First-principles data

| Formula | Space group | Functional | Result |
|---|---|---|---|
| AuPt2Sc5 | Pbam, No. 55 | r2SCAN meta-GGA | shortest Sc–Pt bond length 2.59 Å; shortest Sc–Au bond length 2.70 Å |
| Co6MoW | P-6m2, No. 187 | r2SCAN meta-GGA | elastic modulus c11 437 GPa; elastic modulus c12 184 GPa; elastic modulus c13 122 GPa; elastic modulus c33 457 GPa; elastic modulus c44 110 GPa |
| MgHf4Ru5 | P4/mmm | r2SCAN meta-GGA | electronic DOS at the Fermi energy 0.36 per eV per atom |
| CaIn5Mn | P4/mmm, No. 123 | r2SCAN meta-GGA | unscreened free-carrier plasma energy ħω_p 5.45 eV; minimum principal-axis bare plasma energy ħω_p,min 5.07 eV; lowest plasmon frequency 11.70 eV; −ε1/ε2 at 633 nm 0.49; solar absorptance of an opaque sample 28 %; light transmittance τv of a 10 nm layer 17 % |